{"compound": "interstitial O in amorphous In-Zn-O with an In/Zn atomic ratio of 1/1", "method": "DFT (r2SCAN)", "remark": "a learned potential made the glass; not checked against measurements, and a related check on crystals missed", "standard deviation over sites of the (0/-2) transition level above the valence band maximum [eV]": 0.14}